First-principles data

PBEsol predicts that Cs2AgF5 [P4/mmm] (remark: doubtful: it relaxed to a cell whose proportions differ from the given one's by over 8%) has a shear modulus (Hill average) of 8.04 GPa, a Young's modulus (Hill average) of 21.10 GPa, an elastic constant C11 of 30.26 GPa, an elastic constant C12 of 5.37 GPa, an elastic constant C13 of 16.21 GPa and an elastic constant C33 of 40.90 GPa.
PBEsol gives Hg2Zn3SSe4 [No. 160] a shear modulus (Hill average) of 21.52 GPa, a Young's modulus (Hill average) of 57.69 GPa, an elastic constant C11 of 91.46 GPa, an elastic constant C12 of 43.85 GPa, an elastic constant C13 of 41.06 GPa and an elastic constant C33 of 107.5 GPa.
r2SCAN+rVV10 gives Co4S3OCl4 [No. 156] a shear modulus (Hill average) of 24.69 GPa, a Young's modulus (Hill average) of 62.34 GPa, an elastic constant C11 of 178.7 GPa, an elastic constant C12 of 43.22 GPa and an elastic constant C13 of 13.89 GPa.
SG4 gives Rb2LiAgThO4 [No. 8] a shear modulus (Hill average) of 21.82 GPa, a Young's modulus (Hill average) of 57.03 GPa, a highest zone-centre vibration of the computed cell of 602.8 cm⁻¹, a Poisson's ratio (Hill average) of 0.307, a longitudinal speed of sound in a polycrystal of 3.568 km/s and a transverse speed of sound in a polycrystal of 1.883 km/s.
SevenNet-l3i5 (machine-learned potential) predicts that SrPdBi2O6 [R3] (remark: doubtful: the cell is unstable against strain in DFT) has a shear modulus (Hill average) of 19.33 GPa, a Young's modulus (Hill average) of 54.50 GPa, an elastic constant C11 of 141.8 GPa, an elastic constant C12 of 116.1 GPa, an elastic constant C13 of 78.87 GPa and an elastic constant C33 of 106.7 GPa.
PET-OMat-S (machine-learned potential) predicts that BaPt3Ge2 [P6/mmm] (remark: doubtful: it relaxed to a cell whose proportions differ from the given one's by over 8%) has a shear modulus (Hill average) of 30.75 GPa, a Young's modulus (Hill average) of 84.21 GPa, an elastic constant C11 of 141.9 GPa, an elastic constant C12 of 80.37 GPa, an elastic constant C13 of 82.28 GPa and an elastic constant C33 of 208.4 GPa.
PBEsol gives InGa2AlP3Sb [No. 8] a shear modulus (Hill average) of 37.95 GPa, a Young's modulus (Hill average) of 96.39 GPa, a highest zone-centre vibration of the computed cell of 389.8 cm⁻¹, an energy of mixing from In3AlP3Sb and Ga3AlP3Sb in the R3m structure of 12.19 meV/atom, a Poisson's ratio (Hill average) of 0.270 and a Vickers hardness (empirical estimate) of 5.731 GPa.
SevenNet-l3i5 (machine-learned potential) gives WNb2VC4 [No. 25] a shear modulus (Hill average) of 152.2 GPa, a Young's modulus (Hill average) of 384.1 GPa, a Poisson's ratio (Hill average) of 0.262, a longitudinal speed of sound in a polycrystal of 7.207 km/s, a transverse speed of sound in a polycrystal of 4.094 km/s and an elastic Debye temperature of 614.7 K.
SevenNet-l3i5 (machine-learned potential) gives Al7P4Sb2As [No. 1] a shear modulus (Hill average) of 32.01 GPa, a Young's modulus (Hill average) of 82.41 GPa, a highest zone-centre vibration of the computed cell of 382.1 cm⁻¹, an energy of mixing from Al7P4Sb3 and Al7P4As3 in the R3 structure of 6.684 meV/atom, a Poisson's ratio (Hill average) of 0.287 and a Vickers hardness (empirical estimate) of 4.834 GPa.
Stillinger-Weber (force field) gives Cd3ZnS3Te [No. 160] a shear modulus (Hill average) of 34.01 GPa, a Young's modulus (Hill average) of 86.15 GPa, an elastic constant C11 of 109.6 GPa, an elastic constant C12 of 41.25 GPa, an elastic constant C13 of 34.78 GPa and an elastic constant C33 of 113.2 GPa.
PET-OMat-S (machine-learned potential) gives Mg2RhAu4 [No. 139] a shear modulus (Hill average) of 39.36 GPa, a Young's modulus (Hill average) of 105.0 GPa, an elastic constant C11 of 170.3 GPa, an elastic constant C12 of 69.02 GPa, an elastic constant C13 of 84.38 GPa and an elastic constant C33 of 131.4 GPa.
SG4 predicts that Ca6Sn2O [Fm-3m] has a shear modulus (Hill average) of 37.33 GPa, a Young's modulus (Hill average) of 86.74 GPa, an elastic constant C11 of 83.28 GPa, an elastic constant C12 of 22.47 GPa, an elastic constant C44 of 42.82 GPa and a Poisson's ratio (Hill average) of 0.162.
MACE-MPA-0 (machine-learned potential) predicts that silver metaborate (AgBO2) [No. 12] has a shear modulus (Hill average) of 20.86 GPa, a Young's modulus (Hill average) of 55.42 GPa, a Poisson's ratio (Hill average) of 0.329, a longitudinal speed of sound in a polycrystal of 4.178 km/s, a transverse speed of sound in a polycrystal of 2.111 km/s and an elastic Debye temperature of 296.9 K.
SevenNet-0 (machine-learned potential) gives ZnIn2S2Se2 [No. 5] a shear modulus (Hill average) of 14.57 GPa, a Young's modulus (Hill average) of 37.35 GPa, a Poisson's ratio (Hill average) of 0.282, a longitudinal speed of sound in a polycrystal of 3.249 km/s, a transverse speed of sound in a polycrystal of 1.791 km/s and an elastic Debye temperature of 198.1 K.
PBEsol gives BaMgSF2 [No. 99] a shear modulus (Hill average) of 28.32 GPa, a Young's modulus (Hill average) of 73.18 GPa, an elastic constant C11 of 112.2 GPa, an elastic constant C12 of 59.68 GPa and an elastic constant C13 of 41.93 GPa.
PET-MAD-S 1.6 (machine-learned potential) predicts that InGa4AlP6 [No. 156] has a shear modulus (Hill average) of 45.17 GPa, a Young's modulus (Hill average) of 113.3 GPa, an elastic constant C11 of 141.5 GPa, an elastic constant C12 of 51.45 GPa, an elastic constant C13 of 33.21 GPa and an elastic constant C33 of 173.1 GPa.